| formula | space group | case | functional | result |
|---|---|---|---|---|
| trigonal LaLuY2O6 | P3m1, trigonal | biaxially strained by -1.5% in the (0001) plane | PBE | calculated lowest direct band-gap energy E_dir 4.170 eV |
| monoclinic Zr2Si3O10 | C2, monoclinic | - | r2SCAN | ΔE_f -3.16 eV atom⁻¹ |
| monoclinic WSi3O8 | C2, monoclinic | -2% uniaxial strain parallel to [001] | PBEsol | E_strain 1.698 meV atom⁻¹; uniaxial stress (+ tensile, − compressive) -1.312 GPa |
| LiMo2O4 | Fd-3m | - | PBE | N(E) within ~0.4 eV of E_F 0.474 states/eV per atom |
| TaW2ReS8 | P-6m2 | - | LDA | calculated bandgap 0.00 eV |
| monoclinic Co2AgCu | P2/m, monoclinic | biaxially strained by +0.75% in the (001) plane | PBEsol | N(E) within ~0.2 eV of E_F 1.073 states/eV per atom; average electron speed at the Fermi level 2.908 10⁵ m/s; spin polarisation near the Fermi level -70.08 %; maximum spin magnetic moment on a single atom 1.682 μ_B; E_strain 1.534 meV atom⁻¹; average in-plane stress (tensile positive) 2.735 GPa |
| diantimony tritelluride (Sb2Te3) | - | ultrathin sheet | PBE+D3(BJ) | IP 4.96 eV |
| zinc-blende cadmium(II) telluride | F-43m, cubic | -4.5% uniaxial strain parallel to [111] | PBE | lowest q = 0 optical phonon frequency ν_opt (minus sign if imaginary) 132.8 1/cm |
| normal spinel magnesium gallium oxide | - | - | PBE | average volume per atom 10.8 Å³ per atom |
| tetragonal Pb2AlTaO6 | P4/mmm, tetragonal | - | SevenNet-l3i5+D3(BJ) (machine-learned potential) | G_VRH 99.69 GPa; Young's modulus E in the Hill approximation 252.3 GPa; C11 330.6 GPa; C12 106.3 GPa; C13 115.8 GPa; C33 278.8 GPa |
| trigonal SnSi5 | P3m1, trigonal | biaxially strained by -1.2% in the (0001) plane | LDA | E_strain 3.870 meV atom⁻¹; average in-plane stress (tensile positive) -2.421 GPa |
| tetragonal BaSrHfZrO6 | P42/mmc, tetragonal | - | SevenNet-l3i5 (machine-learned potential) | average volume per atom 14.8 Å³ per atom |
| cubic perovskite cesium trifluorozincate | - | - | LDA+U | CBM effective mass 0.39 m0 |
| orthorhombic NiAl2 | Immm, orthorhombic | - | PBE | N(E) within ~0.2 eV of E_F 0.271 states/eV per atom; average electron speed at the Fermi level 7.719 10⁵ m/s |
| hexagonal cadmium monosulfide (CdS) | P63mc, hexagonal | [11-20], [1-100] shear strain component = +1.2% | Stillinger-Weber (force field) | E_strain 0.468 meV atom⁻¹; shearing stress (τ) 0.504 GPa |
| tetragonal BaTiO2S | P4/mmm, tetragonal | lattice parameters set to PbTiO2S values | r2SCAN | CBM effective mass 0.45 m0 |